Simulation summary

With r2SCAN+rVV10, we obtain for zinc telluride (ZnTe) in P-3m1, No. 164 a single-layer electron affinity of 3.87 eV, a vertical distance between the top and bottom atoms of a layer of 3.73 Å, a lattice strain on going from bulk to free-standing monolayer of 0.0 %, a layer-to-layer distance in the crystal of 7.16 Å and a shortest interatomic distance between layers of 4.22 Å.
Calculations on the chalcopyrite-type zinc tin antimonide (110) surface (Sb termination above ZnSn, from the bulk band edges) with HSE06 hybrid DFT yield an ionisation energy of 4.8 eV.
With r2SCAN with HSE06 band edges, we obtain for a Cl_O center in delta′-strontium metasilicate (lattice site 4e (0.4, 0.63, 0.55), growth environment where the defect forms most readily) a formation energy (E_F = E_g/2) of 1.79 eV.
Calculations on the (11-1) surface plane of strontium lanthanum iodide SrLaI₄ in C2/c, No. 15 (I termination above I) with r2SCAN+rVV10 yield an average surface stress (f_xx + f_yy)/2 (positive in tension) of 0.3 N/m.
With r2SCAN+rVV10 with HSE06 band edges, we obtain for a Si_Al center in CdAlSbS in R3m, No. 160 a (0/+) charge transition level above the VBM of 1.02 eV and a donor ionization energy (0/+) of 0.02 eV.
Calculations on the (11-1) surface of Ca3La2Si4 in P21/c (ending in half a plane of Ca over La) with r2SCAN meta-GGA yield an unoccupied surface-state position below the conduction band edge of 0.11 eV and an average surface stress (f_xx + f_yy)/2 (positive in tension) of 0.6 N/m.
Calculations on the (010) surface plane of calcium scandium gallium telluride Ca₂ScGaTe₅ in Cmc2₁, No. 36 (Te termination above Te) with r2SCAN+rVV10 yield an occupied surface-state level above the bulk VBM of 0.54 eV and an average surface stress (f_xx + f_yy)/2 (positive in tension) of 0.0 N/m.
Calculations on a N_W center in yttrium tungsten nitride YWN₃ in P2₁/m, No. 11 with r2SCAN with HSE06 band edges yield an E_ZPL (electron capture, initial charge 0) of 1.49 eV, a lattice relaxation energy for electron capture by the 0 charge state of 0.86 eV, a mean energy of the phonons coupled to electron capture by a center of charge 0 of 59 meV, a classical barrier height E_b for radiationless electron capture at defect charge 0 of 0.12 eV, a free-to-bound emission peak (radiative electron capture, initial q = 0) of 0.63 eV and a 300 K emission peak width (FWHM) for capture of a CBM electron by the 0 charge state of 0.59 eV.
With r2SCAN meta-GGA, we obtain for the (100) surface of SrB4S7 in Pmn21 (ending in BS2 over S, from the bulk band edges) a conduction band minimum below the vacuum level of 3.0 eV.
Calculations on the delafossite LaCuO₂ (02-21) surface in R-3m, No. 166 (half a plane of La termination above O, from the bulk band edges) with r2SCAN meta-GGA yield an ionisation energy of 3.5 eV.
Calculations on the (001) surface of monoclinic MnSb2S4 in C2/m (ending in S over Sb, from the bulk band edges) with HSE06 hybrid DFT yield a conduction band minimum below the vacuum level of 3.5 eV.
Calculations on migration of the Ta interstitial in aluminum arsenide (AlAs) (charge state +2, unpaired electrons: 3) with r2SCAN meta-GGA (remark: If the spin changes on the way, to 1 unpaired electrons, the barrier in r2SCAN could be as low as 2.27 eV; If the spin changes on the way, to 1 unpaired electrons, the barrier in HSE06 could be as low as 2.34 eV) yield a 3D migration energy barrier E_m of 2.45 eV.
With r2SCAN+U, we obtain for the (010) surface plane of strontium manganese oxide Sr₂Mn₂O₅ in Pbam, No. 55 (half a plane of O termination above O and Mn, from the bulk band edges) an ionisation energy of 5.7 eV.
Calculations on the zirconium manganese phosphide ZrMnP in Pnma, No. 62 with r2SCAN meta-GGA yield a minimum manganese–phosphorus bond distance d_min of 2.40 Å and a minimum zirconium–phosphorus bond distance d_min of 2.67 Å.
With r2SCAN meta-GGA, we obtain for the (110) surface plane of zinc tin oxide ZnSn₂O₅ in Cmcm, No. 63 (2 O termination above O) an E_surf of 0.9 J m-2.
With HSE06 hybrid DFT, we obtain for the (1-10) surface plane of niobium selenide Nb₂Se₉ in P-1, No. 2 (Se termination above Se and Se, from the bulk band edges) an ionisation energy of 5.3 eV.